Simulation summary

[HSE03] C6H6AlIO2 in No. 2: theoretical direct band gap = 3.949 eV
[MACE-MPA-0 (machine-learned potential)] Sc2InS in No. 166: elastic constant C44 = 56.20 GPa, Poisson's ratio (Hill) = 0.265, longitudinal wave velocity of the polycrystalline aggregate = 5.336 km s⁻¹, transverse wave speed c_T in a polycrystalline solid = 3.018 km s⁻¹, Debye temperature (elastic) = 361.8 K
[MS1] Sc5RuAg4 in No. 123: theoretical band gap = 0.0 eV
[r²SCAN+rVV10] VSn4S4Se6 in No. 156: mean atomic volume = 24 Å³/atom
[DFT-LDA] Cs2MnBr4 in I4/mmm (remark: not the ground state): harmonic mean of the directional hole effective masses = 0.514 m0, maximum local spin moment = 4.294 Bohr magnetons
[GGA-PBEsol] Ta2NbW8 in No. 12, at 3 GPa: near-Fermi-level density of states (DOS, window half-width ≈ 0.4 eV) = 0.417 states/eV per atom
[GGA-PBEsol] CoNiSi2 in No. 26, (001) in-plane biaxial strain of -0.5%: near-Fermi-level density of states (DOS, window half-width ≈ 0.2 eV) = 0.339 states/eV per atom, strain-induced change in total energy = 0.569 meV/atom, average in-plane stress (σ_xx + σ_yy)/2 (tensile > 0) = -1.488 GPa
[r²SCAN] Ir2Co3PtAl2 in No. 47, +1% (001) biaxial strain, out-of-plane dimension fixed: net magnetization = 0.8 Bohr magnetons per atom
[r²SCAN] PbMg5S4Se2 in No. 156: CBM effective mass = 1.15 m0
[GW (G0W0 from PBEsol)] Ga2IBr in No. 12: theoretical band gap = 1.2 eV
[WC] ScBiO4 in Cmmm: threshold energy for strong absorption (10 per micrometer) = 2.492 eV, R at 589 nm = 20.37 %, n at 589 nm = 2.585, k (589 nm) = 0.365, n at 193 nm = 2.257, k (193 nm) = 1.326
[WC] InMoN2 in No. 166: theoretical band gap = 0.0 eV